KLi3PbO4 in P-1 / DFT-r2SCAN / electron occupation of the 2p subshell per oxygen atom 5.2 / barycentre of the filled part of the O 2p band referenced to the valence band edge Ev -1.22 eV
Cl6KNaTa in #163 / r2SCAN+rVV10 shifted to the HSE06 gap / calculated absorption onset energy minus bandgap 0.14 eV / direct absorption edge (α = 10 μm⁻¹) 5.08 eV / direct absorption coefficient at 589 nm 0.00 per μm / ideal solar conversion efficiency of a 0.5 micron thick PV cell without phonon-assisted absorption 9.4 %
Hf2NbRh in #123 / DFT-r2SCAN / DOS(EF) 1.01 per eV per atom
C2Hf4SSb in #187 / DFT-r2SCAN / ⟨V_Bader⟩(Hf) 12.8 Å³ / ⟨V_Bader⟩(C) 14.6 Å³ / ⟨V_Bader⟩(Sb) 27.4 Å³ / ⟨V_Bader⟩(S) 20.8 Å³
MgMoO4Sc in #74 / r2SCAN+U shifted to the HSE06 gap / refractive index in the long-wavelength limit 2.09 / clamped-ion dielectric permittivity ε(∞) 4.35 / index of refraction n for 589 nm light 2.16 / birefringence Δn at long wavelengths 0.059 / birefringence at a wavelength of 589 nm 0.086 / νd 18
NaBe2(BO3)F2 (NBBF) in #5 / DFT-r2SCAN / mn* at 3° to the bc-plane normal 0.55 mₑ / electron effective mass in a direction tilted 3 degrees from the c axis 0.65 mₑ / effective mass of electrons along the crystallographic b axis 0.66 mₑ
F7HIRb in #2 / DFT-r2SCAN / pressure derivative of the band gap -21.8 meV/GPa / calculated volume deformation potential of the band gap aV 0.37 eV / calculated slope of the minimum direct gap vs. ln(V/V0) 0.25 eV / bulk modulus (K) 16.9 GPa
BaF6Nb in #12 / r2SCAN shifted to the HSE06 gap / calculated absorption onset energy minus bandgap 3.68 eV / direct absorption edge (α = 10 μm⁻¹) 7.88 eV / direct absorption coefficient at 589 nm 0.00 per μm / ideal solar conversion efficiency of a 0.5 micron thick PV cell without phonon-assisted absorption 1.4 %
LaSiY in #139 / DFT-r2SCAN / ε2^inter(0.5 eV) 19 / ε2^inter(0.75 eV) 19 / ε2^inter(1 eV) 21 / ε2^inter(1.25 eV) 20 / ε2^inter(1.5 eV) 22 / ε2^inter(2 eV) 17
Ba8P4Sb in #12 / r2SCAN+rVV10 / electron occupation of the 5p subshell per barium atom 6.0 / occupied Ba 5p band center relative to the Fermi level -13.79 eV / electron occupation of the 5s subshell per antimony atom 1.8 / occupied Sb 5s band center relative to the Fermi level -8.07 eV / electron occupation of the 5p subshell per antimony atom 4.9 / occupied Sb 5p band center relative to the Fermi level -1.21 eV
Ag2CaSe4Te in #74 / DFT-r2SCAN / ΔEf -0.56 eV/atom
MgRb2Se2 in #72 / r2SCAN+rVV10 / ΔEf -1.46 eV/atom
Hf2TiPdN in P4/mmm / DFT-r2SCAN / calculated Eg^SOC 0.00 eV
BCCoY in #129 / DFT-r2SCAN / λ_dip (reflectance) 560 nm / reflectance at the dip minimum 44 %
anhydrite II (calcium sulfate) / DFT-r2SCAN / ⟨V_Bader⟩(Ca) 11.8 Å³ / ⟨V_Bader⟩(S) 3.3 Å³ / ⟨V_Bader⟩(O) 15.3 Å³
Mg2Pd2Sr in #139 / DFT-r2SCAN / DOS(EF) 0.34 per eV per atom
GeSSb4Te6 in #164 / r2SCAN+rVV10 / pressure derivative of the band gap -141 meV/GPa / calculated volume deformation potential of the band gap aV 4.36 eV / calculated slope of the minimum direct gap vs. ln(V/V0) 1.87 eV / bulk modulus (K) 30.8 GPa
Pd3Pt3In2 in Pmmm / DFT-r2SCAN / Vzz(In) -1.04 ×10²¹ V/m² / EFG asymmetry (In) 0.87 / magnitude of CQ(In) 19.5 MHz / highest In NQR frequency 3.04 MHz
CuMnP2Se6 in #5 / r2SCAN+rVV10 / μ0M 0.21 T / spin polarisation at the Fermi level 100 %
CuMn2O6 in #162 / r2SCAN+U / volume per atom 9.4 Å³ per atom
Cs2MnO12P4 in #14 / r2SCAN+U / me* at 11° from a 0.48 mₑ / effective electron mass at 11° to the ab-plane normal 0.51 mₑ / effective mass of electrons along the crystallographic b axis 0.52 mₑ
Au2ScSn in #225 / DFT-r2SCAN / ε2^inter(0.5 eV) 32 / ε2^inter(0.75 eV) 28 / ε2^inter(1 eV) 35 / ε2^inter(1.25 eV) 46 / ε2^inter(1.5 eV) 34 / ε2^inter(2 eV) 18
Th4Cm3O14 in #12 / DFT-r2SCAN / effective mass of electrons 8.40 mₑ
BaCa2LaNi in P4/mmm / DFT-r2SCAN / shear modulus 14.9 GPa / modulus of elasticity in tension 37.4 GPa / lateral contraction ratio ν 0.25 / D_calc 3.70 g cm⁻³ / bulk modulus (K) 24.9 GPa / universal anisotropy index (5G_V/GR + KV/KR − 6) 0.66
YPt2In7 in I4/mmm / DFT-r2SCAN / ΔEf -0.59 eV/atom
BaS3Te in #33 / DFT-HSE06 / calculated Eg 2.00 eV
HfZrSi in Ima2 / DFT-r2SCAN / compression modulus 140 GPa
Tl2Pb2InBr7 in Imm2 / r2SCAN+rVV10 / ⟨V_Bader⟩(Tl) 32.7 Å³ / ⟨V_Bader⟩(Pb) 26.9 Å³ / ⟨V_Bader⟩(In) 33.1 Å³ / ⟨V_Bader⟩(Br) 39.4 Å³
Ge3MgNi4Sr2 in #115 / DFT-r2SCAN (remark: metallic, and in good metals electrons carry most of the heat) / B/G 2.57 / longitudinal sound velocity vL 4.68 km/s / shear sound velocity 2.37 km/s / average speed of sound 2.66 km/s / Debye temperature 303 K / minimal lattice thermal conductivity (k_min) 0.77 W m⁻¹ K⁻¹
PdY4Zn in #216 / DFT-r2SCAN / reflectance (λ = 450 nm) 59 % / reflectance (λ = 550 nm) 56 % / reflectance (λ = 633 nm) 55 % / reflectance (λ = 650 nm) 55 %
AgPt2Sr6 in #162 / DFT-r2SCAN / second-order elastic constant C11 39.6 GPa / second-order elastic constant C12 18.1 GPa / second-order elastic constant C13 16.4 GPa / second-order elastic constant C33 37.2 GPa / second-order elastic constant C44 11.0 GPa / second-order elastic constant C15 -0.9 GPa
C3CsN3O in #14 / DFT-HSE06 / calculated Eg 3.76 eV